| compound | space group | system | experiment | theory | result |
|---|---|---|---|---|---|
| vacancy-ordered double perovskite Rb<sub>2</sub>PdBr<sub>6</sub> | - | - | - | HSE06 | calculated direct gap E<sub>g</sub>^dir 1.46 eV |
| KNbWO<sub>6</sub> | #31 | - | - | PBEsol | calculated direct gap E<sub>g</sub>^dir 1.80 eV |
| K<sub>2</sub>SnGe<sub>2</sub>O<sub>7</sub> | #15 | - | - | G0W0 with the Bethe-Salpeter equation (from r2SCAN) | calculated G0W0+BSE optical gap 4.96 eV; lowest direct exciton energy (G0W0+BSE) 4.96 eV; calculated excitonic binding energy entering the optical bandgap 0.58 eV |
| Fe<sub>2</sub>Al<sub>5</sub> | #12 | spin-unpolarized | Fe2Al5 (Cmcm): formation enthalpy -178 kJ/mol (298 K, reaction of elemental powders, possibly incomplete, DSC reaction synthesis) | r²SCAN | heat of formation -0.15 eV atom⁻¹ |
| Cu<sub>3</sub>BeI<sub>5</sub> | #1 | - | - | HSE06 | calculated direct gap E<sub>g</sub>^dir 3.37 eV |
| AgNbO3 | R3 | - | - | r²SCAN | net magnetic moment μ 0.00 μB/atom |
| ThGeO<sub>4</sub> | #141 | - | - | HSE06 | net magnetic moment μ 0.00 μB/atom |
| MgAgSn | #216 | - | - | PBE | shear modulus 20 GPa; elastic modulus 53 GPa |